First-principles data

Compound; Symmetry; System; Functional; Remark; Result
VMo2S5Se; P3m1; on the lattice of WMo2S5Se; HISS; -; net spin moment 0.1 μ_B/atom
Co₂HfIn; Fm3̄m, #225; -; HSE06 hybrid DFT; -; net spin moment 0.8 μ_B/atom
Pd2CuZn6; P-62m; -; vdW-DF3-opt2; -; average volume per atom 14 A^3/atom
GeNiTi; Pnma, #62; +2% [010] uniaxial strain; DFT (PBEsol); -; average volume per atom 14 A^3/atom
LaPdZnGe2; I-4m2; +2% biaxial strain in the (110) plane, other dimensions held; r2SCAN meta-GGA; -; "density of electronic states g(E) within roughly 0.2 eV on either side of the Fermi level 0.252 states/eV per atom; E_strained − E_unstrained 10.49 meV per atom; mean in-plane stress σ_∥ (positive = tensile) 4.116 GPa"
AgIn₂NaSe₃Te; P1, #1; -; DD-PBE0; -; computed band gap 1.6 eV
As₂NbTa; Pc, #7; -; DFT (PBEsol); -; B_0 184 GPa
BePb₄SSe₄; R3m, #160; -; B3PW91; -; computed lowest direct bandgap 2.259 eV
InMgPt₂; P4/mmm, #123; -; HSE06 hybrid DFT; -; "density of electronic states g(E) within roughly 0.2 eV on either side of the Fermi level 0.221 states/eV per atom; Voigt–Reuss–Hill shear modulus 64.62 GPa; Young's modulus E in the Hill approximation 169.9 GPa; elastic stiffness constant C11 213.3 GPa; elastic stiffness constant C12 110.3 GPa; elastic stiffness constant C13 126.0 GPa"
BeS₂Zn; Pmc2₁, #26; -; optB88-vdW; doubtful; m_e* 0.27 mₑ
Ba₃Ge₂O₁₄SbSc₃; P321, #150; -; DFT (PBEsol); -; computed lowest direct bandgap 3.485 eV
Al₄GeHfO₁₀; Amm2, #38; pressurized to 10 GPa; HSE06+BSE; -; n_BSE(589 nm) 1.880
AuCaSi₃; I4mm, #107; cell parameters taken from CaCuSi₃; HSE06 hybrid DFT; -; computed band gap 0.0 eV
HfNV₂; P4/nmm, #129; cell parameters taken from HfTa₂N; DFT (PBEsol); -; net spin moment 0.1 μ_B/atom
Ni4InGe3; Im-3m; on the lattice of Ni4AlGe3; optB86b-vdW; -; net spin moment 0.0 μ_B/atom
Cs4KRb3Te4; P-43m; -; MACE-MPA-0 (machine-learned potential); -; B_0 12 GPa
Zr4Mo; I4/m; -; r2SCAN meta-GGA; -; electrical resistivity at 300 K 69 μΩ·cm
Cd5Hg2S6Se; Imm2; -; DFT (PBEsol); -; E_form -0.5 eV per atom
CGeSi₅Sn; Pmm2, #25; -; GFN1-xTB (tight binding); -; average volume per atom 20 A^3/atom
AuMgSr₂; R3m, #160; -; r2SCAN meta-GGA; -; average volume per atom 37 A^3/atom
full-Heusler Co₂FeGe; -; +1.6% [111] uniaxial strain; LAK; -; "density of electronic states g(E) within roughly 0.2 eV on either side of the Fermi level 0.147 states/eV per atom; spin polarisation in the vicinity of the Fermi level 99.23 %; maximum local spin moment 3.135 μB"
CsNa2LaI6; R3; -; rSCAN; doubtful: it includes the strain energy of another functional's geometry; E_form -1.8 eV per atom
Li₂S₃Si; Cmc2₁, #36; -; DFT (PBEsol); without LO-TO splitting; maximum zone-center phonon frequency (no LO-TO splitting) 584 cm-1
AlGa₃La₄; Cm, #8; (001)-plane biaxial strain: +2%; r2SCAN meta-GGA; without LO-TO splitting; maximum zone-center phonon frequency (no LO-TO splitting) 254 cm-1